Calculated properties

MgSi (space group Pnma)
functional: r²SCAN
Si 3p projected DOS at the Fermi level (states/eV per Si atom): 0.26

Ba₂Au₃AlGe₄ (space group P4̄m2)
functional: r²SCAN
Ba 5d projected DOS at the Fermi level (states/eV per Ba atom): 0.33
Au 5d projected DOS at the Fermi level (states/eV per Au atom): 0.12
Al 3p projected DOS at the Fermi level (states/eV per Al atom): 0.13
Ge 4s projected DOS at the Fermi level (states/eV per Ge atom): 0.039
Ge 4p projected DOS at the Fermi level (states/eV per Ge atom): 0.43

Ta3NbRu (space group C2/m)
functional: r²SCAN
Ta 5d projected DOS at the Fermi level (states/eV per Ta atom): 0.47
Nb 4d projected DOS at the Fermi level (states/eV per Nb atom): 0.46
Ru 4d projected DOS at the Fermi level (states/eV per Ru atom): 0.29

Sr₃Ga₄Sn₄ (space group Immm)
functional: r²SCAN
Sr 4d projected DOS at the Fermi level (states/eV per Sr atom): 0.34
Ga 4s projected DOS at the Fermi level (states/eV per Ga atom): 0.065
Ga 4p projected DOS at the Fermi level (states/eV per Ga atom): 0.23
Sn 5s projected DOS at the Fermi level (states/eV per Sn atom): 0.057
Sn 5p projected DOS at the Fermi level (states/eV per Sn atom): 0.22